First-principles data

Q: What does r²SCAN+rVV10 give for adsorption of HF on fluorinated anatase TiO2(101) bearing 5.2 terminal and 5.2 bridging F per nm² (coverage 0.86 per nm², intact)?
A: The energy cost of deforming the surface to its adsorbed geometry is 0.04 eV, the adsorbate distortion energy is 0.00 eV, the adsorbate-surface interaction energy relative to the deformed fragments is -0.30 eV, the non-local van der Waals contribution to the adsorption energy is -0.08 eV, the zero-point energy change upon adsorption (ΔZPE) is 0.06 eV and the harmonic wavenumber of the highest-frequency adsorbate mode is 3922 1/cm.

Q: What does HSE06 (partly with r²SCAN force constants) + T-matrix and Boltzmann transport give for cerium substituting for magnesium (CeMg) in MgO in Fm-3m (charge +2, no free-carrier scattering) (remark: the same calculation in r2SCAN missed its lab check on dopants that give free carriers; the defect's scattering is probably a little low)?
A: The lattice thermal conductivity κL (300 K, 1e17 defects/cm³) is 54.8 W/m·K, the κ_lat(300 K) at a defect concentration of 1×10¹⁸ cm⁻³ is 54.4 W/m·K, the lattice thermal conductivity κl (300 K, 1e19 defects/cm³) is 50.8 W/m·K, the κ_latt(300 K) at a defect concentration of 1×10²⁰ cm⁻³ is 35.1 W/m·K and the κL at room temperature with 1 × 10²¹ defects/cm³ is 13.7 W/m·K.

Task: estimate the rev-vdW-DF2 result for *CH2C(O)CHC(CH2)O → *CH2C(O)CHC(CH)O + *H over Co(0001) (remark: this method missed its lab check).
Answer: activation energy from the adsorbed reactant 0.79 eV

Q: What does r²SCAN-D4/SMD//B3LYP-D4 give for the Si–N bond-breaking reaction between OH⁻ and a cluster mimicking silicon nitride (Si(OH)3-NH2) under aqueous conditions (4 further explicit waters, etchant at 1 mol/L, an alternative to the lowest path found, associative path) (remark: this method missed its lab check; ωB97M-V's Si-N barriers are far below those from measured etch rates)?
A: The activation free energy at 25 °C (largest rise from the reactants or any earlier minimum) is 52.1 kJ mol⁻¹.

Task: estimate the ωB97M-V//ωB97X-D3(BJ) result for the bimolecular gas-phase exchange ZnCl2 + Si2H6 → ZnHCl + SiH3SiH2Cl (remark: not checked against measurements).
Answer: ΔrH(298 K) 22.5 kJ mol⁻¹, reaction free energy ΔG at 100 °C and 1 bar 15.7 kJ mol⁻¹, reaction free energy ΔG at 200 °C and 1 bar 13.7 kJ mol⁻¹, reaction free energy ΔG at 300 °C and 1 bar 11.7 kJ mol⁻¹ and reaction free energy ΔG at 400 °C and 1 bar 9.6 kJ mol⁻¹

Task: estimate the r²SCAN-D4//PBE0-D3(BJ) result for the gas-phase reaction [Zn(NEtMe)2]2 → 2 Zn(NEtMe)2 (remark: not checked against measurements).
Answer: dissociation enthalpy (T = 298 K) 158.6 kJ mol⁻¹

Task: estimate the harmonic transition-state theory on r²SCAN+rVV10//rev-vdW-DF2 result for the reaction Al(CH3CH(CH2)CH3)F2* → Al(CH3CH(CH2)CH3)F* + F* on Al/Co-terminated CoAl(110) (remark: the same calculation in rev-vdW-DF2 missed its lab check on barriers; the slab's lower magnetic state isn't used).
Answer: log10 of the forward rate constant in s⁻¹ at 200 °C 7.4, log10 of the forward rate constant in s⁻¹ at 300 °C 8.4, log10 of the forward rate constant in s⁻¹ at 400 °C 9.2, log10 kb (s⁻¹ per site, unit coverages) at 300 °C 12.4 and log10 of the probability of reaction per surface impingement from the gas at 300 °C 0.0

Q: What does r²SCAN+rVV10 give for monoclinic HfO2 (P21/c) (clamped to the polar phase's (001) plane at -3% biaxial strain, in its own lowest orientation)?
A: The unit-cell angle β is 97.7 °, the volume per cation is 32.90 Å³ and the mean of the two in-plane normal stresses (positive in tension) is -15.1 GPa.

Task: estimate the one-shot HSE06 on r²SCAN+rVV10 orbitals and geometries result for a free-standing (101) film of 5 cation layers cut from tetragonal (P42/nmc) ZrO2 (indexed on a 3.6 × 3.6 × 5.2 Å cell, in-plane lattice relaxed, with areas as cut, bare) (remark: not checked against measurements; the k-mesh can miss a band edge).
Answer: electron affinity measured from the bulk EC to the mean of the two surface vacuum levels 2.65 eV

Q: What does ωB97M-V/SMD//B3LYP-D4 give for the aqueous cleavage of the Si-O bond of Si(OH)2F-OSi(OH)3 (a cluster model of SiO2) by water (helped by H3PO4) (3 further explicit waters, etchant at 1 mol/L, associative path) (remark: this method missed its lab check)?
A: The electronic energy of the entrance-channel complex relative to the separated-reactant asymptote is -63.6 kJ mol⁻¹, the electronic energy of the Si–O bond-forming first transition state with respect to the separated reactants is -39.4 kJ mol⁻¹, the ΔEel (separated reactants → INT1 adduct) is -51.3 kJ mol⁻¹, the relative electronic energy of TS2 (2 H transfers, separated reactants as zero) is -10.2 kJ mol⁻¹, the electronic energy of the second intermediate (adduct) relative to the isolated reactants is -35.0 kJ mol⁻¹ and the electronic energy of the third transition state (Si–O bond breaking) with respect to the separated reactants is -32.6 kJ mol⁻¹.

Task: estimate the rev-vdW-DF2 result for the band of the antisymmetric N-C stretch of CH3 bonded to N (mixed with the skeletal bend at Si bonded to two C and two N; one mode per cell) at the reacting site after the step N-H* + SiMe2(NMe2)2 → N-SiMe2(NMe2)* + HNMe2 on β-Si3N4(0001) with surface densities of 6.0 nm⁻² for NH2 and 6.0 nm⁻² for NH (1.5 nm² cell) (remark: such values missed their lab check in r2SCAN+rVV10; the product may have lower forms).
Answer: vibrational frequency in the harmonic approximation 1161 1/cm

Q: What does DFT (r2SCAN) give for an In atom (bonded to 5 O; 3.86 Å from the defect) at an O vacancy holding two H (charge +2; as one H on metal and a hydroxyl; the missing O was bonded to 3 In and 1 Zn; nearest metals In at 2.0 Å, In at 2.5 Å, In at 2.6 Å, Zn at 2.6 Å and In at 3.6 Å) in a-InGaZnO (In:Ga:Zn = 5:1:3) (remark: not checked against measurements; a learned potential made the glass; without the cell's charged background, about 0.2 eV higher per unit of positive charge; with the core hole its sign may differ)?
A: The In 1s binding energy shift without final-state effects, relative to the In average in the defect-free film is 0.63 eV and the defect-induced initial-state shift in the In 1s binding energy of the same atom is 0.09 eV.